Calculated properties

* CsCl-type FeAl (110) surface, 10.1-Å-thick slab: PW91 vacuum work function 4.6 eV
* Pb3Sn, (0001)-cut slab, ~11 Å thick, outermost Pb replaced by Cu: r2SCAN meta-GGA vacuum work function 4.5 eV
* L12 Fe3Ge (111) surface, 10.5-Å-thick slab: r2SCAN meta-GGA vacuum work function 4.7 eV
* ZrV2N3 (10-10) surface in P-3m1, 7.8-Å-thick slab: vdW-DF2 vacuum work function 4.2 eV
* β-NiAs2 (100) surface, 11.8-Å-thick slab: DFT (PBE) vacuum work function 4.7 eV
* AlB2-type ZrB2 (11-20) surface, 7.9-Å-thick slab: r2SCAN meta-GGA vacuum work function 4.0 eV [observed: ZrB2 (P6/mmm): work function 3.69 eV (extrapolated to 0 K from linear high-temperature dependence)]
* Ag, (001)-cut slab, ~10 Å thick, outermost Ag replaced by Cu: RPBE vacuum work function 4.1 eV
* V2CAs (11-20) surface in P6_3/mmc, 4.6-Å-thick slab: DFT (PBEsol) vacuum work function 4.4 eV
* Pd2Ni3 in C2/m, (100) surface, 3.7 Å film: DFT (PBE) vacuum work function 4.9 eV
* ZnSiS3, nanosheet: rSCAN (remark: doubtful) vacuum work function 6.7 eV
* CoNiCuAl3 (010) surface in Amm2, 8.2-Å-thick slab: vdW-DF-cx vacuum work function 4.6 eV
* CuAl5, (001)-cut slab, approximately 13 Å thick, {111} in cubic notation, with gallium replacing the outermost aluminum: DFT-LDA vacuum work function 4.5 eV
* Ag2CuAl2, (001)-cut slab, thickness ≈ 9 Å, indexed as {110} in the underlying tetragonal cell: DFT (PBEsol) vacuum work function 4.3 eV
* LaMn2Si2 (101) surface in I4/mmm, 11.1-Å-thick slab: DFT (PBEsol) vacuum work function 4.6 eV
* YAl2N3 in P21/m, (100) surface, 16.7 Å film: DFT (PBEsol) vacuum work function 3.0 eV
* TiMo (010) surface in Cmmm, 7.0-Å-thick slab: DFT (PBE) vacuum work function 4.7 eV